First-principles data

the gas-phase dissociative electron attachment e⁻ + NbMe5 → NbMe4⁻ + CH3 / PBE0-D3(BJ)//ωB97X-D3(BJ) (remark: not checked against measurements) / E_th (thermochemical, 0 K): 1.17 eV
diamond cubic elemental silicon [Fd-3m], In-O pair (In(Si)–O(i)), Cs geometry, charge q = +1 / RPBE at r2SCAN's lattice (remark: the structure may be metastable in r2SCAN) / mean O–Si distance over 2 neighbors of the defect O atom in a 64-site cell with one k-point: 1.673 angstrom